DFT results

| crystal | space group | case | theory | remark | result |
|---|---|---|---|---|---|
| monoclinic hafnium oxide | - | molybdenum interstitial, N↑ − N↓ equivalent to 2 μB at q = +2 and 1 μB at q = +1, higher-lying local minimum at q = +1 | DFT-HSE06 | such barriers missed their lab check, and real ones can be far lower | classical capture barrier from the configuration-coordinate curves (electron capture at charge +2) 0.51 eV; Marcus capture barrier (electron capture at charge +2) 0.46 eV |
| beta-silicon nitride | - | substitutional osmium impurity at the silicon site, N↑ − N↓ equivalent to 2 μB at q = -4 and 1 μB at q = -5, higher-lying local minimum at q = -5 | DD-r2SCAN | one charge is never the lowest (negative U); the spin is unsure; an unsure charge correction; such barriers missed their lab check, and real ones can be far lower | classical capture barrier from the configuration-coordinate curves (electron capture at charge -4) 0.00 eV; Marcus capture barrier (electron capture at charge -4) 0.00 eV |
| gallium nitride | - | substitutional lithium impurity at the gallium site, total spin moment of 1 μB in the -1 charge state and 0 μB in the -2 charge state | DFT-HSE06 | the carrier changes its orbital on the way; from an extrapolated curve; such barriers missed their lab check, and real ones can be far lower | classical capture barrier from the configuration-coordinate curves (hole capture at charge -2) 0.16 eV |
| alpha-quartz silica | P3₂21, trigonal | nitrogen interstitial, total spin moment of 0 μB in the +1 charge state and 1 μB in the 0 charge state | HISS | such barriers missed their lab check, and real ones can be far lower | classical capture barrier from the configuration-coordinate curves (hole capture at charge 0) 0.23 eV; Marcus capture barrier (hole capture at charge 0) 0.20 eV |